Calculated properties

According to DFT-PBEsol, diffusion of the N vacancy along the Σ5 (001) twist grain boundary in rock-salt TiN (remark: not checked against measurements) has a defect segregation energy with respect to bulk TiN (negative = bound) of -1.06 eV.